Calculated properties

Formula & Symmetry & System & Functional & Energy relative to the unstrained cell [meV/atom] & Uniaxial stress, positive in tension [GPa] \\
\hline
magnesium tin nitride & I-42d, no. 122 & -1% uniaxial strain along [100] & DFT-r2SCAN & 0.427 & -0.890 \\